Computed values

Task: estimate the HSE06@PBE result for InAl₂N₃ (P6₃mc) ([11̄00], [0001] shear strain component = +1.12%).
Answer: calculated band gap 2.44 eV

Q: What does HSE06 give for TaNbV2O10 (Pm) (+2.4% biaxial strain in the (100) plane, other dimensions held)?
A: The calculated band gap is 3.08 eV.